Simulation summary

When YbC6 [P63/mmc] is calculated with r²SCAN, the shear modulus is 117 GPa and the Young's modulus is 289 GPa.
When Ga1 Si3 Sr4 [#25] is calculated with Meep, on r2SCAN, the wire-grid extinction ratio at 365 nm is 26.3 dB and the wire-grid transmittance at 365 nm is 65 %.
When a (11-1)-oriented surface of O6 Sr2 Ta1 Y1 [#14] is calculated with r²SCAN, the surface energy is 1.21 J/m².
We ran r2SCAN, from the Fermi surface on S1 V3 [#133] and found that its mean plasma frequency is 1.87 eV.